Computed values

tetragonal CaPbHf2O6 (P4/mmm); LDA; calculated lowest direct band-gap energy E_dir: 3.410 eV
tetragonal Au8O3S (P-42m), (001)-plane biaxial strain: +0.8%; r2SCAN+rVV10; calculated band gap: 0.76 eV
hexagonal NaAgB2 (P-6m2), external pressure of 6 GPa; PBE; lattice parameter a: 4.297 Å; lattice constant c: 3.152 Å; crystal density: 5.024 g/cm3; average nearest-neighbor distance: 2.028 Å; average Na-site bond length (3 nearest neighbors): 2.481 Å
CdZn5O6 (P3m1), -1.5% biaxial strain in the (0001) plane; PBE; mean atomic volume: 12.9 Å³/atom